Computed values

Q: What does collision-limit rate theory on ωB97M-V//ωB97X-D3(BJ) give for the gas-phase protolysis Ir(acac)(cod) + CH3CH(CH3)OH → Ir(CH3CH(CH3)O)(cod) + Hacac (Hacac: acetylacetone (enol), acac: acetylacetonate, cod: 1,5-cyclooctadiene) (remark: this method missed its lab check on rates; no saddle was found, and the real rate may be far lower)?
A: The log10 of an upper bound on the reaction probability per collision (100 °C, high-pressure limit) is -19.0, the log10 of an upper bound on the reaction probability per collision (200 °C, high-pressure limit) is -14.9, the log10 of an upper bound on the reaction probability per collision (300 °C, high-pressure limit) is -12.3 and the log10 of an upper bound on the reaction probability per collision (400 °C, high-pressure limit) is -10.4.

Q: What does collision-limit rate theory on ωB97M-V//ωB97X-D3(BJ) give for gas-phase ligand exchange between SnCl₂ and Ga(CH₃)₃ to form Sn(CH₃)Cl and Ga(CH₃)₂Cl (remark: not checked against measurements; no saddle was found, and the real rate may be far lower)?
A: The log10 of an upper bound on the reaction probability per collision (100 °C, high-pressure limit) is -0.5, the log10 of an upper bound on the reaction probability per collision (200 °C, high-pressure limit) is -0.4, the log10 of an upper bound on the reaction probability per collision (300 °C, high-pressure limit) is -0.3 and the log10 of an upper bound on the reaction probability per collision (400 °C, high-pressure limit) is -0.3.